Simulation summary

r2SCAN gives ZrPtAu (I4mm) an absorption of a small sphere in water (400 to 700 nm) of 8.9 μm²/μm³ and an absorption of a small sphere in water (700 to 1350 nm) of 4.8 μm²/μm³.
r2SCAN+rVV10 predicts that Tl$_{2}$InP$_{2}$S$_{7}$ (C2/m) has an electron density of states mass of 1.5 m_e, an effective density of conduction states at 300 K of 4.5e+19 per cm³, a distance to the next conduction band of 0.24 eV, a hole mass of 2.5 m_e, a hole density of states mass of 4.9 m_e and an effective density of valence states at 300 K of 2.8e+20 per cm³.
r2SCAN predicts that CaAl$_{3}$Si (calcium aluminum silicide) (I4mm) has a mean Bader charge (Ca) of 1.38 e, a mean Bader charge (Al) of 0.40 e and a mean Bader charge (Si) of -2.59 e.
r2SCAN+U+rVV10 gives CsCoRuCl$_{6}$ (cesium cobalt ruthenium chloride) (C2) a hole mass (at 5° from a) of 4.9 m_e and a hole mass (at 5° from the normal to the ab plane) of 33 m_e.
r2SCAN gives Rb$_{2}$BaIrO$_{5}$ (rubidium barium iridium oxide) (Immm) a formation energy of -1.66 eV per atom.
r2SCAN predicts that Ti2Fe2Co2InAl (P-4m2) has a mean interband ε2 from 800 to 2500 nm of 39.
r2SCAN gives LaPdAgSn$_{2}$ intermetallic (I$\bar{4}$m2) a mean Bader basin volume (La) of 24.7 Å³, a mean Bader basin volume (Pd) of 22.8 Å³, a mean Bader basin volume (Ag) of 21.4 Å³ and a mean Bader basin volume (Sn) of 25.1 Å³.
r2SCAN predicts that La2PdZn5 (Cmcm) has a mean Bader charge (La) of 1.46 e, a mean Bader charge (Pd) of -1.21 e and a mean Bader charge (Zn) of -0.34 e.
r2SCAN+rVV10 predicts that C$_{10}$H$_{10}$Cl$_{5}$FeN$_{2}$ (Ama2) has an electrons per atom (filled shells, C 2p) of 2.6, a band centre from the valence band top (filled shells, C 2p) of -5.27 eV, an electrons per atom (filled shells, Cl 3p) of 5.6 and a band centre from the valence band top (filled shells, Cl 3p) of -1.52 eV.
r2SCAN gives La2SnSi2 (Cmmm) a mean Bader basin volume (La) of 23.8 Å³, a mean Bader basin volume (Sn) of 34.6 Å³ and a mean Bader basin volume (Si) of 22.7 Å³.
r2SCAN+rVV10 gives LaYPTe (R3m) a daylight through a 10 nm film of 55 %, a width of hyperbolic range of 0.58 eV and a mean interband ε2 from 800 to 2500 nm of 3.4.
HSE06 predicts that USc3Li4S8 (R-3m, No. 166) has a calculated band gap of 0.08 eV.
r2SCAN+rVV10 predicts that C$_{8}$H$_{7}$NO$_{2}$ (P2$_{1}$) has a mean Bader charge (C) of 0.35 e, a mean Bader charge (H) of 0.15 e, a mean Bader charge (O) of -1.22 e and a mean Bader charge (N) of -1.36 e.
r2SCAN shifted to the HSE06 gap gives PaScSr2O6 (P2_1/c, No. 14) a refractive index at 589 nm (at 21° from c) of 1.95, a refractive index at 589 nm (along b) of 1.96 and a refractive index at 589 nm (at 14° from a) of 1.97.
r2SCAN gives Y$_{6}$MgRh$_{2}$ intermetallic (Immm) a resistivity times mean free path along worst axis of 58.6 ×10⁻¹⁶ Ω m².
r2SCAN+rVV10 predicts that La7CoCl12 (R-3) has an energy above hull of 109 meV/atom, a cohesive energy of 4.78 eV/atom and a density of 3.65 g/cm³.
r2SCAN gives Al$_{5}$As$_{3}$S$_{3}$ (Pmm2) a mean Bader basin volume (Al) of 6.4 Å³, a mean Bader basin volume (As) of 37.5 Å³ and a mean Bader basin volume (S) of 35.6 Å³.
r2SCAN gives CaYIr$_{6}$B$_{4}$ (calcium yttrium iridium boride) (Pmmm) a formation energy of -0.70 eV per atom.
r2SCAN predicts that Pd$_{2}$IrTe$_{4}$ (palladium iridium telluride) (C2/m) (remark: elastically unstable) has a density of 9.43 g/cm³.
r2SCAN predicts that TlMnVS$_{3}$ (thallium manganese vanadium sulfide) (Cmcm) has a distance to the next valence band of its spin of 0.02 eV.
HSE06 gives K$_{2}$Ag$_{2}$PuS$_{4}$ (potassium silver plutonium sulfide) (C2/m) a calculated band gap of 1.16 eV.
r2SCAN+rVV10 gives C16H8O10Sc2 (I4122) an electrons per atom (filled shells, O 2p) of 4.8 and a band centre from the valence band top (filled shells, O 2p) of -3.12 eV.
r2SCAN predicts that Li$_{2}$SnN$_{2}$ (lithium tin nitride) (P$\bar{3}$m1) has a nearest neighbours (Li–N) of 2.06 Å and a nearest neighbours (Sn–N) of 2.25 Å.
r2SCAN gives La$_{2}$AgZn$_{4}$Ge$_{3}$ (lanthanum silver zinc germanide) (P$\bar{4}$m2) a mean Bader basin volume (La) of 22.8 Å³, a mean Bader basin volume (Ag) of 21.1 Å³, a mean Bader basin volume (Zn) of 15.7 Å³ and a mean Bader basin volume (Ge) of 22.7 Å³.
r2SCAN+rVV10 gives LaCo intermetallic (R$\bar{3}$m) a quadrupole coupling size (Co) of 45.9 MHz and a highest NQR line (Co) of 9.84 MHz.
r2SCAN predicts that Ca$_{3}$Pd$_{8}$Ag intermetallic (R3m) has a width of hyperbolic range of 0.00 eV and a mean interband ε2 from 800 to 2500 nm of 40.
r2SCAN predicts that the 151Eu Mössbauer parameters of Eu$_{2}$SiN$_{3}$ (Cmce) has a mean isomer shift against EuF3 of -5.2 mm/s.
r2SCAN shifted to the HSE06 gap gives CsLiHgF$_{4}$ (cesium lithium mercury fluoride) (P2$_{1}$/m) a refractive index at long wavelengths of 1.58, an electronic permittivity of 2.48, a refractive index at 589 nm of 1.59, a birefringence at long wavelengths of 0.026, a birefringence at 589 nm of 0.027 and a Abbe number of 49.
r2SCAN predicts that Y3Sc2Zn3 (Immm) has a wavelength (dip in reflectance) of 420 nm and a reflectance (dip in reflectance) of 45 %.
GW (G0W0 from r2SCAN) gives GaGeTe (R-3m) a calculated band gap of 1.11 eV.
r2SCAN predicts that Sc7In (Fm-3m) has a net magnetic moment of 0.00 μB per atom.
r2SCAN gives Au$_{2}$ZnAl intermetallic (P4mm) a plasma frequency of 7.00 eV, a rms Fermi velocity of 11.4 ×10⁵ m/s, a resistivity times mean free path of 11.9 ×10⁻¹⁶ Ω m², a lowest plasma frequency of 6.69 eV, a highest plasma frequency of 7.14 eV and a resistivity times mean free path along best axis of 11.6 ×10⁻¹⁶ Ω m².